Calculated properties

## one Mo atom on a free-standing octahedral (1T) SnS2 monolayer missing one S atom from its upper face, at the highest point of the minimum-energy path through the sheet
r2SCAN+rVV10 results
remark: the highest hop lies on one face, not in the crossing
z − z_mid, with z_mid the mid-plane of the sheet: 1.78 Å
q_Bader(Mo): 0.84 e
local magnetic moment on the Mo atom from Hirshfeld partitioning: 2.45 μ_B
M_tot: 2 μ_B
nearest-neighbour Mo–S distance: 2.33 Å
nearest-neighbour Mo–Sn distance: 2.72 Å

## Ga4La3Cl (I4/mcm), cell and coordinates from the r²SCAN meta-GGA
HSE06 + Boltzmann transport with a constant mean free path results
remark: not checked against measurements
orbital contribution to the transverse MR ratio (3-axis avg., B·λ = 100 T·nm): 3.3 %
orbital contribution to the transverse MR ratio (3-axis avg., B·λ = 1000 T·nm): 94 %
longitudinal orbital magnetoresistance Δρ/ρ at Bℓ = 100 T nm, averaged over three axes: 0.74 %
longitudinal orbital magnetoresistance Δρ/ρ at Bℓ = 1000 T nm, averaged over three axes: 11 %

## decomposition of adsorbed SiCl2N(C(CH3)(NCH(CH3)2))(CH(CH3)2) to adsorbed N,N'-diisopropylacetamidinate and adsorbed SiCl2 on the silicon-terminated (111) surface of NiSi2, iPr-amd: N,N'-diisopropylacetamidinate
rev-vdW-DF2 results
remark: this method missed its lab check
reaction barrier measured from the adsorbed reactant: 0.88 eV

## ZB gallium(III) arsenide, As vacancy defect (Vac_{As}), charge 0, spin 1/2, about Cs symmetry, nucleus: As with 4 Ga at 2.44 to 2.51 Å, 5.99 Å from the atom with the most spin, mean of 2 alike
r2SCAN on HSE06 geometries results
remark: this charge is never the stable one; the isotropic part lacks core polarization; in a test radical the isotropic part was over 25% off the all-electron value
⁷⁵As isotropic hyperfine coupling constant a_iso: 118 MHz
axial component T of the As-75 hyperfine tensor (A∥ = a_iso + 2T): 7.59 MHz

## non-crystalline In-Zn oxide of metal composition In:Zn = 1:2, In atom (bonded to 6 O; 3.34 Å from the defect) at an O vacancy holding two H (charge 0; as two H on metals; the missing O was bonded to 4 In; nearest metals In at 2.3 Å, In at 2.6 Å, In at 2.6 Å, In at 2.8 Å and Zn at 3.0 Å)
HSE06 on r2SCAN geometries results
remark: such values missed their lab check, which had only other elements; a learned potential made the glass; the sign means little, as η is near 1
¹¹⁵In nuclear quadrupole coupling constant (C_Q): 211 MHz

## 4H-SiC (P63mc), Ag on Si's site, on the 2b site with 4 C neighbours at a mean 1.89 Å
r2SCAN with HSE06 band edges results
remark: a further charge may be stable
highest stable charge state: 1 e
lowest thermodynamically stable charge state: -3 e

## tetragonal (P42/nmc) ZrO2 with Ba on 6.25% of the cation sites and W on 6.25% of the cation sites, stress-free, one quasi-random Zr28Ba2W2O64 cell
r2SCAN+rVV10 results
remark: not checked against measurements; the tetragonal cell is distorted, and is tetragonal only on average
shortest cell edge in the pseudocubic setting: 5.141 Å
intermediate pseudocubic lattice parameter: 5.166 Å
longest pseudocubic lattice constant: 5.246 Å

## bond scission of adsorbed CCHCH(O)CHC that gives CCHCHCHC* and O* on iridium (111)
optB88-vdW//rev-vdW-DF2 results
remark: the same calculation in rev-vdW-DF2 missed its lab check
reaction barrier measured from the adsorbed reactant: 0.49 eV

## dehydrated a-SiO2 surface carrying free OH groups (1.4 per nm²) alongside strained, exposed Si atoms, O atom (in C4H10O3P; bonded to H and P) of reacted BuPO3H2 (split into C4H10O3P (on Si) and H (on O)), surface concentration Γ = 0.69 nm⁻²
r2SCAN ΔSCF on r2SCAN+rVV10 geometries results
remark: its lab check passed, but had no case like this; one small patch, and a learned potential made the glass; the surface is metastable, as it has a lower form; other products may be lower
O 1s BE (vs. E_vac of the adsorbate-free surface, one-point calibration to experiment): 539.81 eV
O 1s core-level shift with respect to the substrate line: 1.65 eV
initial-state contribution to the substrate-referenced oxygen 1s binding-energy shift: 1.02 eV
final-state contribution to the O 1s core-level shift relative to the substrate peak: 0.63 eV

## bare NiAl(110), C atom (bonded to 2 H, N and C) of intact adsorbed HNEtMe, coverage 1.08 per nm²
r2SCAN on r2SCAN+rVV10 geometries results
remark: the hole is probably overscreened in this small cell
Bader atomic charge q(C) in the core-hole final state, hole charge counted: -0.77 e
extra electrons in the adsorbate's Bader volumes with the core hole relative to the ground state (overestimate of charge transfer): 0.33

## dissociation of IrH(PF3)4 into Ir(PF3)4 and H in the gas phase
B2GP-PLYP-D3(BJ)//ωB97X-D3(BJ) results
remark: not checked against measurements
bond dissociation energy at 0 K: 3.52 eV

## wurtzite GaN with Ca on 8.33% of the cation sites and Ti on 8.33% of the cation sites, stress-free, one quasi-random Ga40Ca4Ti4N48 cell, single domain
r2SCAN meta-GGA results
remark: not checked against measurements
stress-form piezoelectric constant (e33): 1.09 C/m²
stress-form piezoelectric constant (e31): -0.31 C/m²
stress-form piezoelectric constant (e15): -0.27 C/m²
effective thin-film piezoelectric coefficient e31,f: -0.68 C/m²

## gaseous WCl
ωB97M-V//PBE0-D3(BJ) results
energy of the broken-symmetry quartet relative to the sextet: 55.9 kJ/mol

## reaction of [SiF(OH)3] with HF in water to give [SiF2(OH)2] and H2O
DLPNO-CCSD(T)/CBS//B3LYP-D4 plus ωB97M-V/SMD solvation with no outer waters results
remark: not checked against measurements, and ωB97M-V/SMD's mean absolute error on binding constants is 8.1 log units
base-10 logarithm of the equilibrium constant at 25 °C: 5.0

## bare GaN(000-1)-2×2 surface with Ga adatoms, reaction NH3(g) → NH2* + H* (dissociative adsorption; NH2 goes to the Ga adatom and H to the N rest atom) at an adatom and the nearest rest atom (bare Ga and bare N), 1.05 nm² simulation cell
r2SCAN+rVV10 results
remark: this method missed its lab check on barriers
activation energy from the adsorbed state: 0.22 eV
transition-state energy relative to the separated reactants: -1.25 eV
barrier for the reverse reaction: 1.59 eV

## wz-Al0.67Sc0.33N with a cation-site Y concentration of 8.33%, (0001)-oriented film at +1% biaxial strain, single Al28Sc16Y4N48 special quasirandom structure, monodomain
r2SCAN meta-GGA results
remark: the same calculation in r2SCAN+rVV10 missed its lab check
clamped-film piezoelectric coefficient d33,f along the film normal: 16.05 pm/V

## low-density amorphous structure of InGaZnO4 at 4.75 grams per cubic centimetre, O atom (bonded to 2 Ga and 1 Zn at 1.86 to 1.97 Å), sample 1, generated by quenching, no defect introduced
HSE06 on r2SCAN geometries results
remark: such values missed their lab check; a learned potential made the glass
¹⁷O QCC (C_Q): 5.20 MHz

## gaseous SiH3(hmds), name: (bis(trimethylsilyl)amino)silane
binary-encounter-Bethe (BEB) theory on Hartree-Fock orbitals with an ωB97M-V threshold results
remark: not checked against measurements
maximum total ionisation cross section by electron impact: 29.0 Å²
electron energy E_max at peak ionization cross section: 72 eV

## α-aluminum oxide (R-3c), C on the O site neighboring N on the O site (C_{O}–N_{O}), Q = +1, S = 1, ~C1
HSE06 hybrid DFT results
remark: the ground state is unsure
total spin population on the Al atoms: 0.31 electrons
total spin population on the C atoms: 1.03 electrons
total spin population on the N atoms: 0.37 electrons
total spin population on the O atoms: 0.28 electrons

## the aqueous cleavage of the Ti-O bond of Ti(OH)3-OTi(OH)3 (a cluster model of TiO2) by water (helped by NH3), 3 further explicit waters, etchant at 1 mol/L, hydrolysis
ωB97M-V/C-PCM//B3LYP-D4 results
remark: this method missed its lab check; the metal has fewer neighbors than in many solids, so may react far more easily than its film; the metal may hold too few waters; ωB97M-V's barriers on metals are below measured ones; forms with a further bridge, which can be much lower, were left out
Gibbs free energy of activation ΔG‡ at 25 °C for the greatest climb from the reactants or any previously reached minimum: 35.9 kJ mol⁻¹
log₁₀(k_TST/s⁻¹) per bond (25 °C, [etchant] = 1 M): 6.5

## elementary step SiCl2CH3* + * → CH3* + SiCl2* on tetragonal WSi2(112) with Si termination
optB88-vdW//rev-vdW-DF2 results
remark: not checked against measurements
reaction energy with each species adsorbed separately: -0.14 eV

## gas-phase reaction RhCp(chd) → Rh(chd) + Cp, chd: 1,3-cyclohexadiene
PBE0-D3(BJ) results
remark: not checked against measurements; a structure keeps a stray imaginary mode
bond dissociation enthalpy (BDE) at 298 K: 439.4 kJ mol⁻¹
reaction entropy change at 298 K, 1 bar: 217 J/(mol K)

## Pt3NaO4 (Pm-3n), cell and coordinates from the r²SCAN meta-GGA
r2SCAN with spin–orbit coupling results
resistivity–mean free path product, constant-λ approximation: 23.5 ×10⁻¹⁶ Ω m²

## clean Mo(110), reaction Mo(CO)6 → Mo(CO)6* (between the inhibitors) at a full inhibitor layer of butylamine (bound by BuNH2 → C4H10N* + ½ H2; 5.9 per nm²), less one molecule per cell,, supercell area 1.54 nm², p_gas = 10 Pa
transition-state theory on r2SCAN+rVV10 results
remark: not checked against measurements; from a constrained structure, not a true saddle; its electronic state is in doubt; the top may be a constrained point on the way into the layer; with estimated vibrations
Arrhenius activation energy Ea with the adsorbed state as initial state, T = 250 °C: 1.41 eV
log10(A / s⁻¹) for the reaction from the adsorbed state at 250 °C: 9.4
log10 of the rate constant from the adsorbed state in s⁻¹ at 250 °C: -4.3

## polar orthorhombic (Pca21) HfO2 with Lu on 12.5% of the cation sites and compensating vacancies on 3.12% of the O sites, stress-free, one quasi-random Hf28Lu4O62 cell, uniform polarization reversal with the polar and spacer layers swapping roles
GGA-PBEsol results
remark: the same calculation in r2SCAN+rVV10 missed its lab check; real films switch at far lower fields
Ec,int from the path's maximum slope, forward direction: 8.9 MV/cm
intrinsic switching field from the maximum slope of the energy path, backward: 4.7 MV/cm

## single gas-phase pair of neutral O and Fe atoms, lowest-energy state found, zero impact parameter, as a function of c.m. collision energy
scalar-relativistic r2SCAN results
remark: not checked against measurements
turning-point distance for a collision energy of 1 eV: 1.218 Å
turning-point distance for a collision energy of 3 eV: 1.179 Å
turning-point distance for a collision energy of 10 eV: 1.082 Å
turning-point distance for a collision energy of 30 eV: 0.924 Å
turning-point distance for a collision energy of 100 eV: 0.719 Å
turning-point distance for a collision energy of 300 eV: 0.548 Å

## gas-phase reaction ScBr3 → ScBr2 + Br
a collision-limit estimate on ωB97M(2)//PBE0-D3(BJ) results
remark: not checked against measurements
log10 of the upper limit to the high-pressure-limit rate constant (s⁻¹) at 200 °C: -30.0
log10 of the upper limit to the high-pressure-limit rate constant (s⁻¹) at 300 °C: -21.8
log10 of the upper limit to the high-pressure-limit rate constant (s⁻¹) at 400 °C: -16.0

## Ni adatom on freestanding 1H-MoS2 (monolayer, ε = 6% biaxial tension) with one S vacancy on each side, nearest to each other
RPBE on r2SCAN+rVV10 geometries results
remark: the same calculation in r2SCAN+rVV10 missed its lab check; the saddle is unconfirmed; a lower path may be missing
ETS − E_free atom for penetration through the sheet: -3.93 eV
energy at the through-sheet saddle point with respect to an adatom on the defect-free sheet: -1.07 eV

## H3PO4-induced splitting of NbO(OH)2-ONbO(OH)2 (Nb2O5 model cluster) at its Nb–O bond under aqueous conditions, 1 M etchant, 3 more waters treated explicitly, bond from the metal to the incoming group forms first
r2SCAN-D4/SMD//B3LYP-D4 results
remark: this method missed its lab check; rough, as its top isn't a saddle; the metal has fewer neighbors than in many solids, so may react far more easily than its film; the metal may hold too few waters; ωB97M-V's barriers on metals are below measured ones; forms with a further bridge, which can be much lower, were left out
Gibbs free energy of activation ΔG‡ at 25 °C for the greatest climb from the reactants or any previously reached minimum: 38.7 kJ mol⁻¹
log₁₀(k_TST/s⁻¹) per bond (25 °C, [etchant] = 1 M): 6.0

## free-standing ZrO2 slab (parent phase: polar orthorhombic Pca21, orientation: (110), cation layers: 8), polar axis along c, 1 HF adsorbed on each surface per 37 Å² cell
r2SCAN+rVV10 results
remark: the same calculation in HSE06 missed its lab check; sensitive to the arrangement of H; the k-mesh can miss a band edge
ionisation energy I from bulk Ev (mean of top and bottom faces): 7.53 eV

## *CH4 → *CH3 + *H on C54-TiSi2(111) (Si-terminated)
rev-vdW-DF2 results
remark: not checked against measurements
reaction energy with each species adsorbed separately: 0.15 eV

## dissociation of adsorbed CH into C* and H* on Co(0001)
harmonic transition-state theory on r2SCAN+rVV10//rev-vdW-DF2 results
remark: the same calculation in rev-vdW-DF2 missed its lab check on barriers
lg(k_fwd/s⁻¹) at 200 °C: 1.3
lg(k_fwd/s⁻¹) at 300 °C: 3.4
lg(k_fwd/s⁻¹) at 400 °C: 4.9
log10 of the reverse reaction rate per site in s⁻¹ at unit coverages and 300 °C: 6.4